DFT results

| compound | system | theory | remark | transition state energy with respect to the isolated reactants [eV] | reverse barrier height E_b,rev [eV] |
|---|---|---|---|---|---|
| α-cristobalite SiO2(101) with 4.9 single silanols per nm² | reaction O-Ru(EtCp)* + O3 → O-Ru(EtCpO3)* (oxidant's insertion; following O-H* + Ru(EtCp)(dmpd) → O-Ru(EtCp)* + Hdmpd; the grafted Ru is bonded to one O and one OH of the surface; dmpd = 2,4-dimethylpentadienyl), 1.63 nm² cell | HSE06-D3(BJ)//r2SCAN+rVV10 | not checked against measurements; a spin crossing wasn't calculated; its electronic state is in doubt; one determinant describes ozone poorly | -0.15 | 1.28 |